DFT results

crystal	system	theory	remark	thermochemical threshold energy at 0 K [eV]
the gas-phase dissociative electron attachment e⁻ + Hf(vinyl)Cl3 → Hf(vinyl)Cl2⁻ + Cl	-	r2SCAN-D4//ωB97X-D3(BJ)	not checked against measurements	3.98
the gas-phase dissociative ionization e⁻ + GaCp → Ga⁺ + Cp + 2 e⁻	-	r2SCAN-D4//ωB97X-D3(BJ)	not checked against measurements	9.74
gas-phase reaction of a free electron with CHF=CH to produce the negative ion CHFC⁻ and one H atom	parent molecule: 2-fluorovinyl radical	ωB97M-V//ωB97X-D3(BJ)	not checked against measurements	2.26
the gas-phase dissociative ionization e⁻ + AlMe(nBu) → Al(nBu)⁺ + CH3 + 2 e⁻	-	r2SCAN-D4//ωB97X-D3(BJ)	not checked against measurements	8.98
the gas-phase dissociative electron attachment e⁻ + ICl3 → ICl2 + Cl⁻	-	ωB97M-V//ωB97X-D3(BJ)	not checked against measurements	-2.01
SrH(g) + e⁻ → Sr(g) + H⁻(g)	-	ωB97M-V//ωB97X-D3(BJ)	not checked against measurements	0.88
gas-phase dissociative ionization e⁻ + Cu(acac)(C2H4) → Cu(C2H4) + acac⁺ (rearranged) + 2 e⁻	acac: acetylacetonato	B2GP-PLYP-D3(BJ)//ωB97X-D3(BJ)	not checked against measurements	13.33
gas-phase dissociative ionization e⁻ + Ga(acac) → Ga⁺ + acac + 2 e⁻	acac: acetylacetonato	r2SCAN-D4//ωB97X-D3(BJ)	not checked against measurements	10.49